Calculated properties

With r2SCAN+rVV10, we obtain for wurtzite AlN with Sc on 25% of the cation sites, with the dopants confined to every second basal plane (stress-free, Al36Sc12N48 cell, lowest unconstrained path found for polarization reversal in 48 formula units) a V/N_cation at the transition state of 22.82 Å³, a c/a ratio at the saddle point of 1.557 and a computed Eg (at the transition state) of 3.40 eV. With HSE06 hybrid DFT, we obtain for C on Se's site in α-GeSe (Pnma) (with the pure elements as reservoirs) (remark: not checked against measurements) a formation energy with the Fermi level at midgap of 3.30 eV, a q minimizing the formation energy E_f(q) at EF = Eg/2 above the VBM of -2 e, a formation energy (charge 0, Fermi level at VBM) of 4.07 eV, a formation energy (charge -1, Fermi level at VBM) of 4.33 eV and a formation energy (charge -2, Fermi level at VBM) of 4.65 eV. Calculations on the gas-phase reaction Ag(C5Me5) → Ag + C5Me5 with r2SCAN-D4//PBE0-D3(BJ) (remark: not checked against measurements) yield a BDE_298 of 108.9 kJ mol⁻¹. Calculations on a P(O) center in α-quartz O₂Si (#154) (charge +1, spin 1, about C1 symmetry, nucleus: O with 2 Si at 1.59 to 1.62 Å, 3.09 Å from the atom with the most spin) with r2SCAN on HSE06 geometries (remark: the ground state is unsure) yield a ¹⁷O quadrupole coupling constant of -5.07 MHz and a ∫(ρ↑ − ρ↓) dV over the atom's Voronoi cell of 0.041 electrons. Calculations on originally adsorbate-free amorphous HfO₂ following oxygen-to-chlorine exchange (7.5 O removed per nm², 2 Cl added per O removed) (periodic surface cell, 1.20 nm² in area) with r2SCAN+rVV10 (remark: a rebuilt layer, which a real surface needn't reach; one patch of a glass that a learned potential made; the slab may be too thin) yield a mean Bader charge of added Cl bonded to 2 Hf of -0.66 e and a r(Cl-Hf), average bond length for added Cl atoms bonded to 2 Hf of 2.575 Å. With HSE06 hybrid DFT, we obtain for a B(W) center in 2H-Se₂W (remark: not checked against measurements) a highest stable charge q of 0.00 e and a lowest stable charge state q of -2 e. Calculations on a Ru(Nb) center in rhombohedral LiNbO₃ (#161) with r2SCAN with HSE06 band edges (remark: a further charge may be stable) yield a highest stable charge q of 3 e and a lowest stable charge state q of -3 e. Calculations on interstitial O in amorphous InGaZnO4 (at a site where it rests at charge 0 as a peroxide ion, with O bonded to Ga at 1.91 Å, Ga at 2.08 Å, and O bonded to Zn at 2.00 Å, In at 2.17 Å, Fermi level at the conduction band minimum, against ½O2) with HSE06 hybrid DFT (remark: a learned potential made the glass; not checked against measurements, and a related check on crystals missed; one site in one model) yield an energy of formation for charge state 0 of 1.07 eV. With r2SCAN on r2SCAN+rVV10 geometries, we obtain for a C atom (in C4H9S; bonded to 2 H and 2 C; one of 2 alike) of reacted BuSH (split into C4H9S (on Ru) and H (on Ru)) on clean (110) surface of RuAl (areal coverage of 1.00 per square nanometer) (remark: other products may be lower) a Bader charge on C in the ground state of 0.00 e, a q_Bader(C) with the core hole (hole charge included) of -1.06 e, a number of electrons gained by the adsorbate on core-hole formation from Bader analysis, which overestimates the charge transfer of 0.50 and a CLS_max − CLS_min for C 1s over like atoms (initial state) of 0.22 eV. Calculations on P on Al's site in α-Al2O3 (R-3c) (charge +2, no free-carrier scattering, averaged over directions) with PBEsol (partly with r2SCAN force constants) + T-matrix and Boltzmann transport (remark: the same calculation in r2SCAN missed its lab check on dopants that give free carriers; the defect's scattering is probably a little low) yield a phonon thermal conductivity at 300 K and a defect density of 1 × 10¹⁷ cm⁻³ of 36.5 W/m·K, a lattice thermal conductivity κL (300 K, 1e18 defects/cm³) of 36.4 W/m·K, a κph (T = 300 K, n_def = 1 × 10¹⁹ cm⁻³) of 36.0 W/m·K, a lattice thermal conductivity (LTC) with 1 × 10^20 defects/cm^3 at T = 300 K of 32.7 W/m·K and a phonon heat conductivity for 1 × 10²¹ defects per cubic centimeter at 300 K of 22.7 W/m·K. Calculations on Ge-O bond breaking by H₃PO₄(aq) in GeO₂ modeled as a Ge(OH)₃-OGe(OH)₃ cluster (3 additional explicit water molecules, 1 M etchant, associative mechanism) with B3LYP-D4/C-PCM (remark: this method missed its lab check) yield a Gibbs free energy increase at 25 °C between the two points that define the ωB97M-V barrier of 21.4 kJ mol⁻¹. With scalar-relativistic r2SCAN, we obtain for the isolated neutral Lu–Bi diatomic system (lowest-lying state found, unrestricted orbitals) an expectation value of the S² operator with the atoms 0.45 Å apart of 0.00, an expectation value of the S² operator with the atoms 0.5 Å apart of 2.01, an expectation value of the S² operator with the atoms 0.6 Å apart of 2.04, an expectation value of the S² operator with the atoms 0.7 Å apart of 2.01, an expectation value of the S² operator with the atoms 0.8 Å apart of 2.01 and an expectation value of the S² operator with the atoms 0.9 Å apart of 2.01. With HSE06 (partly with r2SCAN force constants) + T-matrix and Boltzmann transport, we obtain for a Zr(B) center in cubic AsB (#216) (Zr relaxes away from the ideal site, net defect charge +1, phonon scattering by carriers not included) (remark: the same calculation in r2SCAN missed its lab check on dopants that give free carriers; from a small supercell, whose images affect the defect strongly) a phonon thermal conductivity at 300 K and a defect density of 1 × 10¹⁷ cm⁻³ of 1560 W/m·K, a lattice thermal conductivity κL (300 K, 1e18 defects/cm³) of 1150 W/m·K, a κph (T = 300 K, n_def = 1 × 10¹⁹ cm⁻³) of 393 W/m·K and a lattice thermal conductivity (LTC) with 1 × 10^20 defects/cm^3 at T = 300 K of 104 W/m·K. Calculations on the isolated neutral C–N diatomic system (zero of energy at infinitely separated atoms, lowest electronic state obtained) with scalar-relativistic CCSD(T) (remark: not checked against measurements) yield a pair potential V(r) at r = 0.6 Å of 68.35 eV, a pair potential V(r) at r = 0.7 Å of 30.91 eV, a pair potential V(r) at r = 0.8 Å of 10.49 eV, a pair potential V(r) at r = 0.9 Å of -0.097 eV and a pair potential V(r) at r = 1 Å of -5.161 eV. Calculations on the gas-phase reaction SnMe3(GeH3) → SnMe3 + GeH3 with ωB97M(2)//PBE0-D3(BJ) yield a BDE_298 of 275.7 kJ mol⁻¹. With HISS, we obtain for interstitial H near the interfaces of the Hf₀.₅Zr₀.₅O₂/SiO₂/Si(001) structure (4.8 Å into the amorphous Hf0.5Zr0.5O2 from interface 2, the first interface of SiO2 with Hf0.5Zr0.5O2, bonded to 1 O at charge +1, bonded to 1 Hf + 2 Zr at charge -1) (remark: one site in one model; shallow levels aren't counted) a charge state of lowest formation energy with EF at the silicon valence band edge of 1 e and a q(EF = EC), Si of -1 e. With r2SCAN with spin–orbit coupling + a Boltzmann size-effect model, we obtain for B19 AuCd (single-crystalline, specularity parameter p = 0, average over crystal orientations) (remark: not checked against measurements; its bulk resistivity comes from a calculation that missed its lab check) a line resistivity at 295 K (5 nm CD, aspect ratio 1) of 28.0 μΩ-cm, a line resistivity at 295 K (10 nm CD, aspect ratio 1) of 18.7 μΩ-cm, a line resistivity at 295 K (20 nm CD, aspect ratio 1) of 14.0 μΩ-cm and a line resistivity at 295 K (50 nm CD, aspect ratio 1) of 11.2 μΩ-cm. With B2GP-PLYP-D3(BJ)//ωB97X-D3(BJ), we obtain for the gas-phase ion-pair formation e⁻ + GaMe2(CH2SiMe3) → GaMe(CH2SiMe3)⁺ + CH3⁻ + e⁻ (remark: not checked against measurements) a thermochemical threshold at 0 K of 8.80 eV. With r2SCAN+rVV10//rev-vdW-DF2, we obtain for SiHI3 adsorbed on Si-terminated Mo5Si3(110) (remark: the same calculation in rev-vdW-DF2 missed its lab check) a chemisorption or physisorption energy (negative if bound) of -0.90 eV and a reaction energy to form it from the gases HI, SiH₄ and H₂ of -3.00 eV. Calculations on manganese impurity at the CSL Σ3 (112)[11̄0] symmetric tilt boundary in face-centred cubic iridium (on the Ir site under the strongest compression, 1 solute/0.72 nm²) with r2SCAN meta-GGA (remark: this method missed its lab check) yield a segregation energy from substitutional solution in bulk iridium (negative when the solute is bound) of 0.14 eV. Calculations on Be on C's site in 3C-SiC (F-43m) (charge +4, Be relaxed off the site, like an interstitial beside a vacancy, no free-carrier scattering, 1e20 defects/cm³) with r2SCAN + T-matrix and Boltzmann transport (remark: this method missed its lab check on dopants that give free carriers; the defect's scattering is probably a little low) yield a mean defect scattering rate of 2 THz phonons of 0.31 ns⁻¹, a mean defect scattering rate of 3 THz phonons of 2.0 ns⁻¹, a mean defect scattering rate of 4 THz phonons of 9.3 ns⁻¹, a mean defect scattering rate of 6 THz phonons of 250 ns⁻¹, a mean defect scattering rate of 8 THz phonons of 160 ns⁻¹ and a mean defect scattering rate of 12 THz phonons of 140 ns⁻¹. Calculations on gaseous AuMe(CNMe) (name: methyl(methyl isocyanide)gold) with ωB97M-V//ωB97X-D3(BJ) yield a weight of C-centered 2p orbitals in the vertical-ionization hole orbital of 47 %, a weight of Au-centered 6s orbitals in the vertical-ionization hole orbital of 32 %, a weight of Au-centered 5d orbitals in the vertical-ionization hole orbital of 14 % and a root-mean-square (RMS) radius of the orbital from which the electron is removed in vertical ionization of 1.6 Å. Calculations on Rh(CH₂CHCHCH₂)* → Rh* + CH₂CHCHCH₂* on the Rh(211) surface with RPBE//rev-vdW-DF2 (remark: this method puts whole depositions too far uphill) yield a ΔrE for separately adsorbed species of -0.06 eV. With binary-encounter-Bethe (BEB) theory on Hartree-Fock orbitals with an ωB97M-V threshold, we obtain for gaseous SiF(NH2) (name: amidofluorosilicon) (remark: not checked against measurements) a total electron ionization (EI) cross-section maximum of 6.28 Å² and an electron impact energy at maximum σ_ion of 80 eV.